Simulation summary

With r2SCAN molecular dynamics, we obtain for one impact of a neutral 25 eV He atom on clean W(100) surface (incident along the normal, on a line that passes 1.87 Å from W at the top and 1.94 Å from W at the top, slab at 0 K, at the moment of the greatest force on the projectile) (remark: one trajectory, not a mean) a F_projectile of 91.9 eV/Å, a distance from the impinging particle to its closest tungsten neighbor of 1.02 Å, a depth of the incident particle beneath the highest host atom (negative when above) of 0.56 Å and a projectile kinetic energy Ek of 1.37 eV. With r2SCAN molecular dynamics, we obtain for one impact of a neutral 25 eV Ar atom on amorphous SiO2 with 1.4 free OH per nm² (incident along the normal, on a line that passes 0.34 Å from O 0.6 Å below the top and 1.46 Å from Si 1.2 Å below the top, slab at 0 K, at the moment of the greatest force on the projectile) (remark: one trajectory, not a mean; a learned potential made the glass) a F_projectile of 25.3 eV/Å, a distance from the impinging particle to its closest oxygen neighbor of 1.67 Å and a depth of the incident particle beneath the highest host atom (negative when above) of -0.63 Å.